First-principles data

1. H/Si0.5Ge0.5(100)-(2×1) (1 H per dimer atom) + HCl (3.3 nm⁻²), recoil ejection of SiHCl from the surface, single trajectory, recoil energy 5.953 eV, whole SiHCl group kicked along the outward surface normal, 2 Si–Ge bonds to the surface, group's Si atom 3.49 Å below the topmost atom, 1.22 nm² cell, 0 K: r2SCAN molecular dynamics vertical displacement of SiHCl at 244 fs 3.50 Å